First-principles data

When monoclinic Ti2Ni2GeSi3 [Pm, no. 6] (biaxial ε∥ = +2%, (001) plane) is calculated with LDA, the electronic density of states near the Fermi level (within about 0.2 eV) is 0.608 states/eV per atom, the strain-induced change in total energy is 7.028 meV/atom and the avg. in-plane stress (+ = tension) is 4.117 GPa.
When body-centered cubic palladium is calculated with GGA-PBEsol, the electronic density of states near the Fermi level (within about 0.2 eV) is 1.345 states/eV per atom and the ⟨vF⟩ is 4.580 10⁵ m/s.
When hexagonal EuGe2 (europium digermanide) [P6/mmm, no. 191] (biaxial ε∥ = +3%, (0001) plane) is calculated with r²SCAN (remark: doubtful), the electronic density of states near the Fermi level (within about 0.2 eV) is 0.730 states/eV per atom and the spin polarisation near the Fermi level is 51.68 %.
We ran GGA-PBEsol on a sheet of NbSSe (strained -1% along both in-plane axes) and found that its electronic density of states near the Fermi level (within about 0.2 eV) is 0.875 states/eV per atom, its strain-induced change in total energy is 3.245 meV/atom and its mean in-plane stress (σxx + σyy)/2 (negative in compression) is -1.447 N/m.
When cubic Li3Ag intermetallic [Fm-3m, no. 225] is calculated with LDA, the electronic density of states near the Fermi level (within about 0.2 eV) is 0.378 states/eV per atom, the ⟨vF⟩ is 7.224 10⁵ m/s, the Voigt–Reuss–Hill shear modulus is 8.62 GPa, the aggregate Young's modulus Y (VRH) is 23.77 GPa, the elastic constant C11 is 34.12 GPa and the elastic constant C12 is 31.84 GPa.
When tetragonal ZnGeS2 [P4mm, no. 99] (cell parameters taken from ZnSnS2) is calculated with LDA (remark: doubtful), the electronic density of states near the Fermi level (within about 0.2 eV) is 0.195 states/eV per atom.
When B2 HfRu is calculated with PW91, the electronic density of states near the Fermi level (within about 0.2 eV) is 0.224 states/eV per atom.
We ran r²SCAN on tetragonal cesium copper sulfide (CsCu4S3) [P4/mmm, no. 123] and found that its electronic density of states near the Fermi level (within about 0.2 eV) is 0.497 states/eV per atom.
We ran GGA-PBEsol on LaRh3Ga2 [P6/mmm] (-1% biaxial strain in the (0001) plane) (remark: doubtful: the k-mesh, or the interpolation on it, may be too coarse) and found that its electronic density of states near the Fermi level (within about 0.2 eV) is 0.607 states/eV per atom.
When tetragonal TlAsGe2N4 [I-4, no. 82] (pressure: 8 GPa) is calculated with GGA-PBEsol, the electronic density of states near the Fermi level (within about 0.2 eV) is 0.488 states/eV per atom.
When tetragonal CoRuGeSi [P4mm, no. 99] (-3% biaxial strain parallel to (110), zero out-of-plane strain) is calculated with GGA-PBEsol, the electronic density of states near the Fermi level (within about 0.2 eV) is 0.674 states/eV per atom, the ⟨vF⟩ is 2.432 10⁵ m/s, the strain-induced change in total energy is 40.88 meV/atom and the avg. in-plane stress (+ = tension) is -18.42 GPa.
We ran GGA-PBE on ZrGa2-type TiAl2 (uniaxial [010] strain of +2%) and found that its electronic density of states near the Fermi level (within about 0.2 eV) is 0.449 states/eV per atom, its strain-induced change in total energy is 3.393 meV/atom and its stress along the uniaxial loading direction (positive for tension) is 3.532 GPa.
We ran revPBE on monoclinic cobalt palladium germanide (CoPdGe2) [P2_1, no. 4] (cell parameters taken from RuPdGe2) and found that its electronic density of states near the Fermi level (within about 0.2 eV) is 0.519 states/eV per atom.
When monoclinic Ru5Cu2Al3 intermetallic [P2/m, no. 10] is calculated with PW91, the electronic density of states near the Fermi level (within about 0.2 eV) is 1.100 states/eV per atom.
We ran GGA-PBEsol on hexagonal manganese lead germanide (Mn6PbGe) [P-6m2, no. 187] and found that its electronic density of states near the Fermi level (within about 0.2 eV) is 1.078 states/eV per atom, its spin polarisation near the Fermi level is 28.67 % and its largest single-site spin moment (m_max) is 1.639 μB.
We ran LDA on L12 Ni3Fe [Pm-3m] (-0.5% uniaxial strain along [001]) (remark: doubtful) and found that its electronic density of states near the Fermi level (within about 0.2 eV) is 0.826 states/eV per atom.